| Formula | Space group | System | Functional | Result | experiment |
|---|---|---|---|---|---|
| KCa2LaF8 | No. 139 | - | HSE06 | calculated direct band gap 8.94 eV; crystallographic density Dx 3.71 g/cm3; energy relative to competing phases 31 meV per atom | - |
| Y5Fe2Te2 | Cmcm | (010) surface | r2SCAN | E_vac − EF 2.71 eV | - |
| Zn2TaN3 | No. 36 | (100) facet | the study of adsorption in HSE06 (starting from r²SCAN's structures) | HSE06 adsorption energy of CO -0.34 eV | - |
| cubic barium zirconate | - | - | HSE06 | calculated direct band gap 4.97 eV; calculated Eg^SOC 4.66 eV | smallest direct gap 5.3 eV (cubic perovskite, Gamma-Gamma), band gap 5.3 eV (cubic perovskite) |
| Cd3BeTe4 | No. 215 | (100) facet | the study of adsorption in HSE06 (starting from r²SCAN's structures) | adsorption energy E_ads of O at the HSE06 level 1.18 eV; adsorption energy E_ads of S at the HSE06 level 0.61 eV; HSE06 adsorption energy of O relative to that of S 0.57 eV | - |
| La2Pt3Si | Pmm2 | - | r2SCAN | bulk modulus 110 GPa | - |
| PtGeS | No. 29 | - | HSE06 | calculated direct band gap 2.00 eV; crystallographic density Dx 9.83 g/cm3; energy relative to competing phases -172 meV per atom | - |
| ZnSn(BO3)2 | No. 148 | - | r²SCAN+rVV10 | rigidity modulus 80 GPa; modulus of elasticity 209 GPa | - |
| LuB4 | P4/mbm | (221) surface | r²SCAN+rVV10 | E_vac − EF 4.01 eV | - |
| ZnFeRhO4 | No. 74 | - | HSE06 | calculated direct band gap 2.31 eV; crystallographic density Dx 6.33 g/cm3; energy relative to competing phases -3 meV per atom | - |
| Sc2NiAl8 | No. 123 | (113) facet, no spin | r2SCAN | surface formation energy 1.39 J m-2 | - |
| Cu2In2Te3S | No. 5 | V_{Cu}^{×} | r²SCAN+rVV10 | change in net spin moment caused by a single vacancy 0.00 μ_B | - |